{"formula": "V3B3C", "sg": "No. 63", "case": "(001) slab, 4.4 Å film", "xc": "HSE06", "work function φ [eV]": 4.53}
{"formula": "TiTa", "sg": "Cmmm", "case": "(100) surface, 9.3 Å film", "xc": "HSE06", "work function φ [eV]": 4.89}
{"formula": "Ir4Co", "sg": "No. 87", "case": "(110) slab, 12.6 Å film", "xc": "HSE12s", "remark": "doubtful", "work function φ [eV]": 5.06}
{"formula": "TaRhSi", "sg": "Pnma", "case": "(001) surface, 10.9 Å film", "xc": "BEEF-vdW", "work function φ [eV]": 4.39}
{"formula": "YPd2Si2", "sg": "I4/mmm", "case": "(100) surface, 10.2 Å film", "xc": "PBEsol", "work function φ [eV]": 4.37}
{"formula": "SrMgIn3", "sg": "No. 119", "case": "(100) slab, 4.7 Å film", "xc": "SCAN+rVV10", "remark": "doubtful", "work function φ [eV]": 3.53}
{"formula": "Sr5Ca", "sg": "No. 59", "case": "(010) slab, 12.5 Å film", "xc": "TASK", "work function φ [eV]": 2.29}
{"formula": "TiAgIn", "sg": "C2/m", "case": "(001) surface, 9.6 Å film", "xc": "r2SCAN", "remark": "doubtful: a label or description may not fit the structure that was computed", "work function φ [eV]": 4.38}
{"formula": "Ba5Sr4", "sg": "No. 139", "case": "(100) slab, 21.5 Å film", "xc": "r²SCAN+SOC", "work function φ [eV]": 2.36}
{"formula": "YSc4Pd5", "sg": "No. 123", "case": "(110) slab, 9.4 Å film", "xc": "r2SCAN", "work function φ [eV]": 3.42}
{"formula": "CaScNi2Al4", "sg": "No. 38", "case": "(010) slab, 10.0 Å film", "xc": "r2SCAN", "work function φ [eV]": 4.05}
{"formula": "Y3AsS2", "sg": "No. 164", "case": "(11-20) slab, 5.9 Å film", "xc": "HSE06", "work function φ [eV]": 2.84}
{"formula": "Ta5Mo", "sg": "C2/m", "case": "(100) surface, 4.9 Å film", "xc": "r²SCAN+SOC", "work function φ [eV]": 3.75}
{"formula": "Au2Ag", "sg": "No. 62", "case": "(100) slab, 8.7 Å film", "xc": "vdW-DF-C09", "remark": "doubtful: the k-mesh, or the interpolation on it, may be too coarse", "work function φ [eV]": 4.67}
{"formula": "Hf3RhPd2Al3", "sg": "No. 189", "case": "(10-10) slab, 18.6 Å film", "xc": "PBEsol", "work function φ [eV]": 4.04}
{"formula": "SrLa5Au6", "sg": "No. 65", "case": "(010) slab, 7.9 Å film", "xc": "HISS", "work function φ [eV]": 2.88}